DFT results

Compound	Space group	System	Theory	Remark	Result
TaW2MoN4	P-6m2	(11-20) surface, 7.1 Å film	r2SCAN+SOC	doubtful: it includes the strain energy of another functional's geometry	surface energy 2.70 J/m2
Cu2HgSiS3Se	Cm	(010) surface, 3.9 Å film	HSE	-	mean distance to the nearest neighbour 2.215 Å; distance between the film's outermost nuclei 3.549 Å; shortest distance between two atoms 2.136 Å
RbKAlF5	Pmmm	O_{F} (2-fold site), 1 in 20	HSE	-	lattice constant a 3.755 Å; lattice constant b 5.960 Å; lattice constant c 6.314 Å; mean distance from the doped site to its 2 nearest neighbours 1.906 Å; change in volume per atom 0.646 %
LaZnRhGe2	I-4m2	(100) surface, 8.3 Å film	PET-OMat-S (machine-learned potential)	-	surface energy 0.99 J/m2
Mg4Cu2Zn	R-3m	(0001) surface, 14.1 Å film	HSEsol	-	density of states within about 0.2 eV of the Fermi level 0.317 states/eV per atom
TaNb2MoS8	P-6m2	neutral Nb_{i}, 48-atom cell, from the pure elements	r2SCAN+D3(BJ)	doubtful	formation energy -2.44 eV
Hf2WSi2	P4/mbm	-	GGA-PBEsol	-	bulk modulus 192 GPa
TaNbV2Ni12	Fmm2	-	MACE-MPA-0 (machine-learned potential)	-	formation energy -0.27 eV/atom
pyrite-type FeTe2	Pa-3	-	HSE	-	computed smallest direct gap 1.067 eV
Sc2Al3Ge2	-	(100) thin film, about 10 Å thick (on the ordered crystal's own axes), with Ga for the outermost Al	LDA	-	density of states within about 0.2 eV of the Fermi level 0.544 states/eV per atom
Hf2TaSe6	R-3	free-standing 2D crystal, 4 layers	r2SCAN+rVV10	-	cleavage energy 0.36 J/m2
inverse perovskite Ba3PbO	-	As_{Pb}, 1 in 7	HSE	-	computed gap between filled and empty levels 0.000 eV